optB88-vdW//rev-vdW-DF2 run on solid molybdenum formation via MoF₅(g) + 5/2 CH₃CH(CH₃)OH(g) → Mo(s) + 5/2 CH₃C(CH₃)O(g) + 5 HF(g) (remark: this method missed its lab check, putting depositions too far uphill) finished: reaction energy without zero-point or thermal corrections = 2.76 eV, reaction free energy at 200 °C with each gas at 1 bar = -0.23 eV, reaction free energy at 300 °C with each gas at 1 bar = -0.79 eV, reaction free energy at 400 °C with each gas at 1 bar = -1.36 eV